Crystal	Case	Method	Remark	Result
ligand-exchange equilibrium [Al(H2O)6]³⁺ + H2P2O7²⁻ ⇄ [Al(H2P2O7)(H2O)5]⁺ + H2O in aqueous medium	ligand, in any protonation state: pyrophosphate	ωB97M-V/SMD//B3LYP-D4 with 12 explicit outer waters	this method missed its lab check; the method's mean absolute error on like measurements is 1.8 log units	log10 of the binding constant at 25 °C 3.3; standard Gibbs energy of reaction at 25 °C -19.0 kJ/mol
allyl cation formation by electron impact in the gas phase (e + Ca(C3H5) → C3H5⁺ + Ca + 2e)	-	ωB97M-V//ωB97X-D3(BJ)	not checked against measurements	thermochemical threshold energy at 0 K 9.43 eV
reaction SiF3-OSi(OH)3 + HF + HCl (aq, Si-O cleavage, SiO2 cluster model)	3 further explicit waters, etchant at 1 mol/L, its parts already together, associative path	r2SCAN-D4/SMD//B3LYP-D4	this method missed its lab check; in ωB97M-V/SMD it lies below a neighboring minimum, so is no barrier from that side	Gibbs energy of the third transition state relative to the separated reactants (H transfer, 25 °C) 13.4 kJ/mol
amorphous Al2O3 with 7.2 OH per nm²	reaction [C2H3O2]* + Hf(NMe2)4 → NMe2* + [C2H3O2]Hf(NMe2)3* (Hf(NMe2)4 = tetrakis(dimethylamido)hafnium) at a full inhibitor layer of acetic acid (bound by AcOH + OH* → C2H3O2* + H2O; 5.4 per nm²), less one molecule per cell,, 1.11 nm² cell	r2SCAN+rVV10	one patch of a glass that a learned potential made; the reference layer relaxed to a lower form; the slab has a lower form	reacting Hf-O distance at the transition state 3.52 Å; reacting N-Al distance at the transition state 2.61 Å; reacting Hf-N distance at the transition state 2.25 Å; reacting O-Al distance at the transition state 1.88 Å
bare (110) face of molybdenum	reaction InMe3 → InMe2* + Me* (InMe3 = trimethylindium) at a full inhibitor layer of aniline (bound by aniline → C6H6N* + ½ H2; 2.6 per nm²), 1.54 nm² cell	r2SCAN+rVV10	not checked against measurements	reaction energy (from the separated reactants to the adsorbed products) 1.05 eV
amorphous Al2O3 with one added Co atom	charge +2, mean over cells	HSE06 on r2SCAN geometries	not checked against measurements; a learned potential made the glass	barrier to migrate 10 Å from its lowest site 2.81 eV
Ce-substituted Pbca HfO2 (antipolar orthorhombic), Ce/(all cations) = 6.25%	stress-free, one quasi-random Hf30Ce2O64 cell	LDA	not checked against measurements	energy relative to the polar Pca21 phase -13.9 meV per formula unit
a-In-Zn-O (cation ratio In:Zn = 1:2)	O atom (neighbours Zn at 1.93 Å (which has 4 O), Zn at 1.93 Å (3 O), Zn at 1.95 Å (4 O), Zn at 2.06 Å (4 O); 3.12 Å from the defect) at an O vacancy (charge +1; the missing O was bonded to 1 In and 2 Zn; nearest metals Zn at 1.9 Å, Zn at 1.9 Å, In at 2.1 Å, Zn at 3.3 Å and Zn at 3.4 Å)	r2SCAN	not checked against measurements; a learned potential made the glass; this form is never the stable one in HSE06	isotropic ¹⁷O hyperfine coupling -28.9 MHz; principal ¹⁷O hyperfine value (smallest in size) -19.1 MHz; principal ¹⁷O hyperfine value (middle in size) -19.2 MHz; principal ¹⁷O hyperfine value (largest in size) -48.3 MHz